Simulation summary

formula; case; method; remark; ¹⁷O quadrupolar coupling constant C_Q [MHz]; η (EFG)
amorphous InGaZnO4 quenched at 3 K/ps; "O atom (bonded to 1 In and 2 Ga; 2.84 Å from the defect) at an O vacancy holding one H (charge -1; as H on metal; the missing O was bonded to 1 In, 1 Ga and 1 Zn; nearest metals In at 1.7 Å, Ga at 1.8 Å, Zn at 2.1 Å, Zn at 2.8 Å and Ga at 3.1 Å)"; r2SCAN meta-GGA; "such values missed their lab check; a learned potential made the glass; metals trap two of the electrons, and in HSE06 such forms are almost never as stable as charge +1"; 3.87; 0.27